According to RPBE//rev-vdW-DF2, the reaction CHC* + O* → C2* + OH* on Rh(100) (remark: not checked against measurements) has an energy change of the surface reaction, each species adsorbed on its own of 0.73 eV.
At the PBEsol on r²SCAN geometries level, platinum diffusing by the vacancy mechanism in titanium silicocarbide (P63/mmc, #194) (substitutional on the Si site, paired with V_Si) (remark: not checked against measurements) shows a solute–vacancy binding energy (positive = attractive) of 0.02 eV.
At the DFT-r2SCAN level, an O atom (bonded to 1 In, 1 Ga and 1 Zn; 2.93 Å from the defect) at interstitial H (charge +1; as a hydroxyl; nearest metals In at 2.7 Å, Zn at 2.9 Å, In at 3.0 Å, Zn at 3.0 Å and In at 3.0 Å) in a-In–Ga–Zn–O with cation ratio In:Ga:Zn = 2:2:1 (remark: such values missed their lab check; a learned potential made the glass; includes a lasting rearrangement of the glass) shows an electric quadrupole coupling constant C_Q of the O-17 nucleus of 5.23 MHz and an EFG tensor asymmetry of 0.54.
According to DFT-r2SCAN, H interstitial in amorphous In-Sn-Zn-O (In:Sn:Zn = 1:1:1) (E_F = E_CBM, μ = ½E(H2)) (remark: a learned potential made the glass; not checked against measurements) has an inter-sample standard deviation of the defect formation energy at its most stable site, charge +1 of 0.16 eV and a standard deviation σ over samples of the formation energy E_f(q = -1) at each sample's most stable site, with q = -1 limited to hydride geometries of 0.25 eV.
According to DFT-r2SCAN, an isolated [0001] nanowire with a diameter of 0.82 nm, made of Pd2Al3 (P-3m1, #164) (longitudinal transport at 300 K, one 17-atom Al10Pd7 unit per period, from projections onto atom-centered spheres) has a fraction of the ballistic conductance carried by undercoordinated atoms of 86.0 %.
According to r²SCAN+rVV10 on rev-vdW-DF2 geometries, an ordered monolayer of the thiol C6HF5S (R-SH → RS* + ½ H2, R = pentafluorophenyl) on bare (110) surface of NiAl (2.89 molecules per square nanometre, with 1 in the computational cell) (remark: this kind of calculation missed its lab check; such changes were mostly too negative) has a Φ_coated − Φ_uncoated of -0.08 eV.
According to HSE06 ΔSCF on r²SCAN+rVV10 geometries, a surface Al atom (bonded to 3 O, and to Br of the adsorbate; 0.1 Å below the adsorbate-free surface's top heavy atom) beside reacted HBr (split into Br (on Al) and H (on O)) on pristine surface of amorphous Al2O3 (coverage = 0.90/nm2) (remark: its lab check passed, but had no case like this; one small patch, and a learned potential made the glass; its calibration, in a metal, may not carry over; other products may be lower) has an E_B(Al 2p3/2) (adsorbate-free surface E_vac = 0, calibrated to one experimental line) of 79.87 eV.
According to r²SCAN on rescaled PBEsol geometries, a freestanding 0.4 nm thick membrane with (111) surface orientation, made of nickel (Fm-3m, #225) (2-layer slab) (remark: not checked against measurements) has an excess energy with respect to bulk at 0 K of 0.694 eV per atom and an excess energy per unit nominal surface area at 0 K of 2.12 J/m².
At the HSE06-D3(BJ)//r²SCAN+rVV10 with a ωB97M-V cluster correction level, the reaction ZrCl4 → ZrCl3* + Cl* (dissociative adsorption) on bare α-quartz SiO2(0001), closed by siloxane bridges (1.44 nm² cell) (remark: not checked against measurements) shows a reactant adsorption energy (negative if bound) of -0.52 eV.
According to B3LYP-D4/C-PCM with no outer waters, [Zn(C5H7NO4)(H2O)3] in water (trigonal bipyramidal, singlet, ligand bound by 1 amine N and 1 carboxyl O; ligand, in any protonation state: L-glutamate) has an O–H bond length for the most positively charged H of 0.972 Å, a zero-point energy correction of 534.9 kJ/mol and a coordination number of the Zn center of 5.
At the DFT-HSE06 level, Mg on Si's site next to Ti on Si's site in 4H-SiC (P63mc) (4H polytype, charge 0, spin 1, on the quasi-cubic site of Si and the quasi-cubic site of Si, about C1 symmetry, nucleus: C with 3 Si at 1.85 to 1.87 Å and 1 Mg at 2.14 Å, with the most spin) (remark: the ground state is unsure) shows an A(¹³C) principal value (smallest in magnitude) of -2.51 MHz, a ¹³C hyperfine tensor eigenvalue with the second-largest absolute value of -3.70 MHz, a principal ¹³C hyperfine coupling constant of largest magnitude of 68.4 MHz and a core-polarization correction to the ¹³C Fermi-contact hyperfine coupling of -27.9 MHz.
According to RPBE//rev-vdW-DF2, the reaction Ru(Me-amd)2(CO)2* → Ru(Me-amd)(CO)2* + Me-amd* on Ru(10-15) precovered with 11.8 H per nm² (1.69 nm² cell, Me-amd: N,N'-dimethylacetamidinate) (remark: the barrier may be far too high, as the path may not begin at the reactant's lowest pose; the saddle has no imaginary mode on a rigid slab; it binds differently on the clean surface) has a TS energy shift, covered minus clean surface, gas-referenced of 2.30 eV.
According to DFT-r2SCAN, an O atom (bonded to 1 In, 1 Ga and 1 Zn; to 1 In, 1 Ga and 2 Zn without the defect; 3.23 Å from the defect) at an O vacancy with one H 2.7 Å away (charge -1; as H on metal; the missing O was bonded to 1 In and 2 Zn; the metals nearest to the vacant site are Zn at 1.2 Å, Zn at 1.8 Å, In at 2.3 Å, Ga at 2.9 Å and Ga at 2.9 Å) in amorphous InGaZnO4 (remark: not checked against measurements; a learned potential made the glass; metals trap two of the electrons, and in HSE06 such forms are almost never as stable as charge +1; without the cell's charged background, about 0.2 eV higher per unit of positive charge; with the core hole its sign may differ) has an initial-state O 1s core-level binding energy shift relative to the O average in the defect-free film of -0.41 eV and an O 1s binding energy shift without final-state effects, relative to the same atom in the absence of the defect of -0.18 eV.
At the RPBE level, a single Hf adatom at a square-microfacet (A-type) step on the Ti(0001) surface (remark: the same calculation in r2SCAN+rVV10 missed its lab check on barriers) shows a migration barrier along the step bottom, by hopping of 0.462 eV, an interlayer hopping barrier E_a, upper step edge → lower terrace of 1.473 eV and a push-out barrier for step descent, from the upper edge of 0.504 eV.
At the harmonic transition-state theory on optB88-vdW//rev-vdW-DF2 level, SiHCl3* → SiHCl2* + Cl* on Br-precovered, Si-terminated tetragonal MoSi2(112) (6.5 Br/nm²) (lateral cell area: 1.24 nm²) (remark: the same calculation in rev-vdW-DF2 missed its lab check on clean surfaces' barriers; the layer has a lower arrangement that the search missed; the barrier may be too high, as the path starts above the reactants' lowest state; the surface itself rearranges; counts from the reactant's rearranged layer; the top may be too high, as its layer is in a higher form than the reactant's) shows a log10 of the reactive sticking coefficient at 300 °C, neglecting site blocking by the layer of -21.2.
According to rev-vdW-DF2 on r²SCAN+rVV10 geometries, the reaction Si-O + H2 → Si-H + H-O of one molecule with one Si-O bond in Si40O70 model of amorphous SiOₓ with x = 1.75 (attack at the Si of one SiO4 unit, 1.61 Å bond taken as typical, leaving O shared by 2 Si with a bridging angle of 123°) (remark: the same calculation in r2SCAN+rVV10 missed its lab check on reaction energies; the glass is a bond-switching model) has an energy of the product minus that of the free molecule plus the empty glass of 1.81 eV.